Computed values

compound & case & functional & distance from the Bi atom to its nearest neighbour, Sb (charge +2) [Å] & displacement of the Bi atom from the lattice site (charge +2) [Å] & distance from the Bi atom to its nearest neighbour, Sb (charge +1) [Å] & displacement of the Bi atom from the lattice site (charge +1) [Å] & distance from the Bi atom to its nearest neighbour, Sb (charge 0) [Å] & displacement of the Bi atom from the lattice site (charge 0) [Å] \\
\hline
cubic GaSb & bismuth substitutional on gallium (Bi_Ga) & HSE06 & 2.87 & 0.13 & 2.89 & 0.04 & 2.93 & 0.64 \\